Calculated properties

Bi2AlFeO6 (bismuth aluminum iron oxide) in R3, uniaxially strained by +1.5% along [0001] by mBJ (remark: not the ground state) => net magnetization 0.50 μ_B/atom
rock-salt YN by PET-OMat-S (machine-learned potential) => G_Hill 118.7 GPa, Young's modulus (Voigt–Reuss–Hill average) 283.2 GPa, stiffness matrix element C11 304.9 GPa, stiffness matrix element C12 78.02 GPa, stiffness matrix element C44 122.4 GPa, Hill-averaged Poisson ratio 0.193
Ga5AlP3As3 in Pmm2, -1% uniaxial strain along [001] by PBEsol => me* 0.30 m_e
chalcopyrite CdSiP2, in the CdSiAs2 lattice by HSEsol => theoretical band-gap energy 1.88 eV [measured: unstrained CdSiP2 (chalcopyrite, I-42d): band gap = 2.2 eV (0 K)]